First-principles data

According to transition-state theory on optB88-vdW//r2SCAN+rVV10 (no better than guessing on published processes), the initial uptake of RuO4 after the inhibitor trichloro(propyl)silane (100 Pa; a full layer wherever it stays) on bare Cu(111) vs. methylated a-SiO₂ as a SiOCH model (2.8 nm⁻² Si-CH₃, 1.4 nm⁻² OH) (precursor at 10 Pa) (remark: r2SCAN+rVV10 missed its lab check on sticking probabilities; first steps on ideal surfaces, not a film's selectivity; one patch of a glass that a learned potential made; the slab may have a lower form; this approach missed its lab check on selectivity; uptake on Cu(111) is rough; uptake on SiOCH may be too low) has a log10 of the uptake rate on Cu(111) over that on SiOCH (150 °C) of 12.0, a log10 of the uptake rate on Cu(111) over that on SiOCH (250 °C) of 10.5 and a log10 of the uptake rate on Cu(111) over that on SiOCH (350 °C) of 9.5.